Simulation summary

transition-state theory on r2SCAN+rVV10 (no better than guessing on published processes) predicts that the initial uptake of tetrakis(dimethylamido)molybdenum with no inhibitor on disordered RuO2 layer on Ru(0001), with 3.8 OH per nm² (a model of ruthenium's native oxide) versus amorphous SiO2 with 4.1 OH per nm² (precursor at 10 Pa) (remark: this method missed its lab check on sticking probabilities; first steps on ideal surfaces, not a film's selectivity; one patch of a glass that a learned potential made; the slab has a lower form; this approach missed its lab check on selectivity; uptake on SiO2 may be too high; uptake on oxidised Ru may be too high) has a log10 of the uptake rate on oxidised Ru over that on SiO2 at 150 °C of 0.0, a log10 of the uptake rate on oxidised Ru over that on SiO2 at 250 °C of 0.0 and a log10 of the uptake rate on oxidised Ru over that on SiO2 at 350 °C of 0.0.